Compound	Space group	Case	Theory	Remark	Result
Gd₀.₂₅La₁.₇₅O₃	Ia3̄, no. 206	substitutionally disordered alloy	hybrid DFT (HSE06)	-	calculated E_g 4.8 eV
Nb₃KO₈	Cmcm, no. 63	substitutional W impurity at the Nb site (WNb), 8f (0, 0.37, 0.06)	r2SCAN with HSE06 band edges	further charges may be stable	N_unpaired (q = +1) 0.00; N_unpaired (q = 0) 1
GaSb	-	migration of the Mn interstitial, doubly positive, unpaired electrons: 5	DFT (r2SCAN)	-	migration energy (E_m) for three-dimensional transport 0.41 eV
AlN	-	substitutional Ga impurity at the Al site complexed with a substitutional Li impurity at the Al site (GaAl–LiAl)	DFT (r2SCAN)	-	E(d = 4.37 Å) − E(nearest pair) for q = -2 (lowest found) -0.02 eV
NaVO₂(IO₃)₂·H₂O	P2₁, no. 4	-	r2SCAN+rVV10	-	energy above the convex hull 0.0 meV atom⁻¹; energy of cohesion 3.83 eV atom⁻¹; mass density 4.11 g cm⁻³; formation energy per atom including spin-orbit coupling -1.202 eV atom⁻¹
MoGaF₆	R3̄, no. 148	(0001)-oriented surface, terminated by a half-occupied layer of Ga over 3 F	r2SCAN+U	-	surface formation energy 1.5 J m-2
SrCaO₄	C2, no. 5	(101̄)-oriented surface, terminated by 2 O over SrCa	DFT (r2SCAN)	-	surface formation energy 0.5 J m-2
KTP-type KSnO₅P	-	substitutional C impurity at the O site (CO), Wyck. 4a, frac. coords. 0.11 0.82 0.53, most defect-favoring growth limit	r2SCAN with HSE06 band edges	-	formation energy E_f of the defect with charge +2 for a Fermi level at the top of the valence band 0.33 eV; formation energy E_f of the defect with charge +1 for a Fermi level at the top of the valence band 2.24 eV; formation energy E_f of the defect with charge -1 for a Fermi level at the top of the valence band 8.40 eV; formation energy E_f of the defect with charge -2 for a Fermi level at the top of the valence band 13.34 eV
L12 FePt3	Pm-3m	dilute Cu solute	DFT (r2SCAN)	it replaces Fe; with a chemical potential of -0.96 eV for the replaced atom	E_sol relative to the pure solute element -0.30 eV
MgSrBaSbP	Cmc2₁, no. 36	(130)-oriented surface, terminated by Sr over Mg	r2SCAN+rVV10	-	isotropic part of the surface stress tensor (positive for tension) 0.4 N/m
ZnLa₂BaO₅	I4/mcm, no. 140	substitutional Zr impurity at the La site (ZrLa), at the chemical potential limit most favorable to the defect	r2SCAN with HSE06 band edges	further charges may be stable	formation energy E_f of the defect with charge +1 for a Fermi level at the top of the valence band -0.79 eV; formation energy E_f of the defect with charge 0 for a Fermi level at the top of the valence band 3.16 eV; formation energy E_f of the defect with charge -1 for a Fermi level at the top of the valence band 8.06 eV
Ga₂SbSe₄	P4/nnc, no. 126	missing Sb atom (VSb)	r2SCAN+rVV10 with HSE06 band edges	-	N_unpaired (q = -1) 0.00; N_unpaired (q = -2) 1; N_unpaired (q = -3) 0.00
AlFe₆Si	P4/mmm, no. 123	(112)-oriented surface, terminated by AlFe6Si over AlFe6Si	DFT (r2SCAN)	-	E_vac − E_F 4.8 eV
Ba₆Si₂O	P2₁/c, no. 14	(001)-oriented surface, terminated by 2 Ba over Ba, from the bulk band edges	DFT (r2SCAN)	-	electron affinity (EA) 2.1 eV
MgS₀.₈₈₉Se₀.₁₁₁	F4̄3m, no. 216	substitutionally disordered alloy	r2SCAN+rVV10	-	⟨d_NN(Mg–Se)⟩ 2.54 Å; ⟨d_NN(Mg–S)⟩ 2.45 Å
KNa2P3O9	P-1	Mg on Na's site, site 2i at 0.23 0.93 0.83, in the growth that favours it most	r2SCAN with HSE06 band edges	further charges may be stable	formation energy for E_F in the middle of the band gap 0.40 eV
antiperovskite SnMn₃N	Pm3̄m, no. 221	dilute solid solution of nickel	DFT (r2SCAN)	it replaces Mn	solution energy at the solubility limit 0.88 eV; volume change of the host lattice -4.7 Å³ per solute atom; impurity moment μ_imp 0.3 μB
stannite SnCdCu₂S₄	I4̄2m, no. 121	substitutional Al impurity at the Sn site (AlSn)	r2SCAN with HSE06 band edges	-	transition level ε(1-/0) measured from the VBM 0.06 eV; transition level ε(1-/0) measured down from the CBM 1.00 eV
Bi₃Pr₄	I4̄3d, no. 220	(110)-oriented surface, terminated by Pr over Bi	r2SCAN+rVV10	-	E_vac − E_F 3.1 eV
ScY₃O₆	R3̄, no. 148	(213̄4)-oriented surface, terminated by YO over YO and O	DFT (r2SCAN)	-	surface formation energy 1.4 J m-2
double perovskite NbDyBa₂O₆	-	(111)-oriented surface, terminated by a half-occupied layer of Dy over BaO₃	DFT (r2SCAN)	-	change in distance of the outermost Dy atoms from the slab midplane on relaxation -0.17 Å
La3ZnAlS7	P63	(10-10) surface, ending in half a plane of Zn over S, from the bulk band edges	DFT (r2SCAN)	-	electron affinity (EA) 3.1 eV
BaSe₂	C2/c, no. 15	(111)-oriented surface, terminated by Se over Ba, Se and Se	r2SCAN+rVV10	-	change in distance of the outermost Se atoms from the slab midplane on relaxation 0.10 Å
ZnTa2O6	Pbcn	N on O's site, site 8d at 0.24 0.21 0.07	r2SCAN with HSE06 band edges	-	ZPL energy for electron capture by the 0 charge state 3.07 eV; Franck–Condon relaxation energy on electron trapping by the 0 charge state 1.33 eV; mean energy of the phonons coupled to electron capture by a center of charge 0 57 meV; lower bound to the Huang-Rhys S factor for electron capture at a centre in charge state 0 23.1; classical barrier height E_b for radiationless electron capture at defect charge 0 0.57 eV; emission peak energy for radiative electron capture in charge state 0 1.74 eV